Computed values

- hydrogen-terminated germanium (100)-(2×1) with one hydrogen atom at each end of every dimer, band of the symmetric N-C stretch of CH3 bonded to N (mixed with the rock of CH3 bonded to N; one mode per cell) at the reacting site after the step Ge-H* + SiMe3(NMe2) → Ge-NMe2* + SiHMe3, 1.3 nm² per periodic cell: r2SCAN+rVV10 (remark: not checked against measurements; this method's intensities are noisy on Si and Ge, and weak ones by twofold or more; the product may have lower forms) surface-normal component of the infrared intensity per cell 18 km/mol